First-principles data

| compound | symmetry | theory | remark | result |
|---|---|---|---|---|
| orthorhombic tantalum oxynitride (TaON) | Pca21 | r2SCAN meta-GGA | - | enthalpy of formation -2.1 eV atom⁻¹ |
| orthorhombic O6PtRh2Y | Cmmm | r2SCAN meta-GGA | - | bulk modulus K 217 GPa |
| monoclinic iron(II) oxide (FeO) | C2/m | r2SCAN, an upper bound | - | polar well depth 0.0 meV per atom; polarization switching barrier 0.0 meV per atom |
| hexagonal CsTe3Ti3 | P63/m | r2SCAN+rVV10 | the magnetic order is undecided | magnetization M 0.7 μB/atom |
| cubic Cu3MoO6 | Pa-3 | r2SCAN+U | - | shear elastic modulus 57 GPa; modulus of elasticity in tension 149 GPa |
| monoclinic GaLi5Ni4O12Ti2 | C2 | r2SCAN meta-GGA | - | largest site-resolved magnetic moment 1.61 μB; spontaneous magnetization 0.00 T; energy of the lowest non-ferromagnetic order relative to the ferromagnetic state -60 meV per magnetic atom |
| Y3Al3Cr2O12 | Ia-3d | r2SCAN meta-GGA | - | crystal density 4.78 g/cc; formation energy with respect to competing phases -2 meV per atom; E_coh 6.57 eV atom⁻¹ |
| ThCu2P2 | P-3m1 | r2SCAN meta-GGA | - | crystal density 7.74 g/cc; E_coh 4.98 eV atom⁻¹ |